Simulation summary

Formula & System & Functional & Remark & Result \\
\hline
SiO2/4H-SiC (polar faces, model 3) & O atom (bonded to 2 Si at 1.61 to 1.63 Å with an angle of 142°; 5.7 Å into the amorphous SiO2 from the interface at the Si face (0001) of 4H-SiC) in a stack & PBEsol ΔSCF on HSE06 geometries & atoms' shifts narrowly missed their lab check; one small model of the interface & O 1s BE shift (reference: mean peak position inside the amorphous SiO2 film) 0.00 eV; ΔE_B(O 1s, initial state) relative to the amorphous SiO2 interior mean 0.01 eV; screening contribution to the O 1s binding energy shift relative to the average in the amorphous SiO2 interior -0.01 eV \\
non-crystalline InGaZnO4 & O atom (neighbours Ga at 1.84 Å (which has 4 O), Ga at 1.93 Å (4 O), Zn at 2.11 Å (5 O), In at 2.39 Å (4 O); 2.43 Å from the defect) at an O vacancy holding one H (charge +1; as H on metal; the missing O was bonded to 3 In and 1 Ga; nearest metals In at 1.9 Å, In at 2.1 Å, Ga at 2.4 Å, In at 2.4 Å and Ga at 3.3 Å) & r2SCAN ΔSCF & not checked against measurements; a learned potential made the glass; includes a lasting rearrangement of the glass; without the cell's charged background, about 0.2 eV higher per unit of positive charge & O 1s XPS binding energy shift vs. the mean over O atoms in the defect-free film 0.52 eV \\
layer of (001)-oriented m-HfO2 with an amorphous SiO2 underlayer & O atom (bonded to 4 Hf at 2.10 to 2.45 Å; 2.4 Å from the defect's centre; 2.5 Å into the monoclinic HfO2 from the interface) at an O vacancy (charge +1; spin moment 1 μB; 1.5 Å into the monoclinic HfO2 from the interface) in a stack & r2SCAN ΔSCF on HSE06 geometries & atoms' shifts narrowly missed their lab check; one small model of the interface; the mean of any spin-split line & O 1s core-level shift relative to the mean binding energy inside the defect-free monoclinic HfO2 0.76 eV \\
SiO2 on Si(111) (model 2) & O atom (bonded to 2 Si at 1.62 to 1.66 Å with an angle of 126°; 0.1 Å into the Si from the interface) in a stack & PBEsol ΔSCF on HSE06 geometries & atoms' shifts narrowly missed their lab check; one small model of the interface; includes this model's interface dipole & O 1s BE shift (reference: mean peak position inside the amorphous SiO2 film) -1.31 eV; ΔE_B(O 1s, initial state) relative to the amorphous SiO2 interior mean -0.19 eV; screening contribution to the O 1s binding energy shift relative to the average in the amorphous SiO2 interior -1.12 eV \\
amorphous indium gallium zinc oxide with an atomic ratio of In:Ga:Zn = 3:1:1 & O atom (neighbours In at 2.05 Å (which has 5 O), In at 2.25 Å (5 O), In at 2.27 Å (5 O), In at 2.32 Å (6 O)), defect-free, quenched sample 1 & r2SCAN ΔSCF & not checked against measurements; a learned potential made the glass & O 1s XPS binding energy shift vs. the mean over O atoms in the defect-free film 0.00 eV \\
HfO2/SiO2 doped with Al on (001)-oriented Si & O atom (bonded to 1 Al at 1.80 Å and 2 Hf at 2.10 to 2.13 Å; 2.5 Å into the amorphous HfO2 from the SiO2/HfO2 interface nearest the channel's lower face) in a stack & PBEsol ΔSCF on HSE06 geometries & atoms' shifts narrowly missed their lab check; one small model of the interface; a final state kept from drawing electrons into an empty level; includes this model's interface dipole & shift in oxygen 1s binding energy from the average for atoms inside the amorphous SiO2 layer atop the channel -0.20 eV; initial-state term of the O 1s XPS chemical shift, measured from the mean peak position within the amorphous SiO2 layer on the upper channel surface 0.83 eV; final-state shift ΔE_final(O 1s) from the mean line inside the a-SiO2 on the upper channel surface -1.03 eV \\
amorphous indium gallium zinc oxide with an atomic ratio of In:Ga:Zn = 2:1:1 & O atom (neighbours Zn at 1.91 Å (which has 4 O), Zn at 1.98 Å (4 O), In at 2.20 Å (5 O), In at 2.39 Å (6 O); 2.67 Å from the defect) at an O vacancy (charge +2; the missing O was bonded to 3 In and 1 Zn; nearest metals In at 2.2 Å, In at 2.6 Å, Zn at 2.7 Å, In at 2.7 Å and In at 3.3 Å) & LAK ΔSCF on r2SCAN geometries & not checked against measurements; a learned potential made the glass; includes a lasting rearrangement of the glass; without the cell's charged background, about 0.2 eV higher per unit of positive charge & O 1s XPS binding energy shift vs. the mean over O atoms in the defect-free film 0.31 eV \\
amorphous indium gallium zinc oxide with an atomic ratio of In:Ga:Zn = 4:1:1 & O atom (neighbours Ga at 1.80 Å (which has 4 O), In at 2.13 Å (6 O), In at 2.14 Å (6 O)), defect-free, quenched sample 4 & LAK ΔSCF on r2SCAN geometries & not checked against measurements; a learned potential made the glass & O 1s XPS binding energy shift vs. the mean over O atoms in the defect-free film 0.18 eV \\
α-cristobalite SiO2(101) with 4.9 single silanols per nm² & O atom (in C6H20HfN3O3Sn; bonded to Sn and Hf; accepting an H bond from O) of the adsorbed product of the step Hf-O-H* + Sn(NMe2)4 → Hf-O-Sn(NMe2)3* + HNMe2 (earlier: HfCl4 binds at O-H and loses Cl as HCl, then H2O replaces the grafted group's Cl with OH, releasing HCl (three times)), coverage 0.61 per nm² & HSE06 ΔSCF on r2SCAN+rVV10 geometries & not checked against measurements; the product may have lower forms & E_B(O 1s) − E_B(O 1s of O bonded to 2 H in gas-phase H2O) -4.09 eV \\
bare NiAl(110) & O atom (bonded to C, and to Al of the surface) of intact adsorbed EtCOOH, coverage 1.08 per nm² & PBEsol ΔSCF on r2SCAN+rVV10 geometries & not checked against measurements & core-level O 1s binding-energy shift (relative to O bonded to C in gaseous EtCOOH, after adding the adsorbate-free surface's work function) -0.56 eV \\
amorphous In-Ga-Zn oxide (In:Ga:Zn = 1:1:4) & O atom (neighbours Zn at 1.88 Å (which has 4 O), Zn at 1.92 Å (4 O), In at 2.27 Å (6 O), Zn at 2.47 Å (4 O); 2.57 Å from the defect) at an O vacancy holding one H (charge -1; as H on metal; the missing O was bonded to 4 Zn; nearest metals Zn at 1.1 Å, Zn at 1.6 Å, Zn at 2.2 Å, Zn at 3.2 Å and Zn at 3.3 Å) & LAK ΔSCF on r2SCAN geometries & not checked against measurements; a learned potential made the glass; metals trap two of the electrons, and in HSE06 such forms are almost never as stable as charge +1; includes a lasting rearrangement of the glass; without the cell's charged background, about 0.2 eV higher per unit of positive charge & O 1s XPS binding energy shift vs. the mean over O atoms in the defect-free film -0.86 eV \\
clean Co(0001) & O atom (bonded to 3 Co of the surface) of reacted N2O (split into N2 (on Co) and O (on Co)), coverage 1.19 per nm² & PBEsol ΔSCF on r2SCAN+rVV10 geometries & not checked against measurements; other products may be lower & O 1s binding energy shift relative to O bonded to N in gas-phase N2O (work function of the adsorbate-free surface added) -6.99 eV \\